[r2SCAN] Ba3Cu2Si4 (space group #12): interband ε2 at 3 eV = 11, interband ε2 at 5 eV = 7.9
[r2SCAN] La2Cu2SnGe (space group P-6m2): density of states at the Fermi level = 0.25 per eV per atom
[HSE06] InMoO4 (space group #164): computed band gap = 4.09 eV
[r2SCAN] Ba8Fe3N8 (space group #12): density of states at the Fermi level = 0.17 per eV per atom